[r2SCAN] RaSn3 in P63/mmc: smallest principal value of the plasma frequency tensor = 2.39 eV, ħω_p (largest principal component) = 8.05 eV, square root of the Fermi-surface average of v_F² = 8.82 10⁵ m/s, ρλ figure of merit = 18.9 10⁻¹⁶ Ω m², minimum ρλ over the transport axes = 8.1 10⁻¹⁶ Ω m², resistivity times electron mean free path along the axis where the product is largest = 55.6 10⁻¹⁶ Ω m²
[HSE06] Ba3ZrO5 in Pmm2: computed band gap = 4.20 eV